Computed values

HSEsol predicts that xenon (Xe) (Fm-3m) (remark: doubtful: it includes the strain energy of another functional's geometry) has an energy relative to hcp of 0.03 meV per atom.
r2SCAN+D3(BJ)-ATM+SOC gives krypton (Kr) (Fm-3m) an energy relative to hcp of 0.01 meV per atom.
r2SCAN+D3(BJ) predicts that face-centered cubic argon has an energy relative to hcp of 0.00 meV per atom.